Calculated properties

According to r²SCAN, a neutral Se monovacancy in calcium lutetium hafnium selenide (CaLu2HfSe6) [No. 63] (Se-rich) has a defect formation energy of 4.6 eV. According to r2SCAN+U, a neutral Ni monovacancy in low-temperature tetragonal (LTT) NiNd2O4 (Ni-rich) has a defect formation energy of 2.7 eV. According to r²SCAN, a neutral O monovacancy in neodymium copper aluminum oxide (Nd4CuAl3O12) [No. 2] (O-rich) has a defect formation energy of 2.5 eV. According to r²SCAN, a neutral O monovacancy in TaTi7Cu6La2O24 [No. 148] (O-rich) has a defect formation energy of 4.2 eV. According to r2SCAN+rVV10, a neutral S monovacancy in BiLaOS2 [No. 166] (S-rich) has a defect formation energy of 2.0 eV. According to r²SCAN, a neutral O monovacancy in normal spinel TiMg2O4 [No. 227] (O-rich) has a defect formation energy of 6.9 eV. According to r²SCAN, a neutral N monovacancy in magnesium hafnium nitride (MgHf3N4) [No. 221] (N-rich) has a defect formation energy of 4.0 eV. At the r²SCAN level, a neutral Si vacancy in Si3O4 [C2] (Si-rich) shows a defect formation energy of 3.5 eV.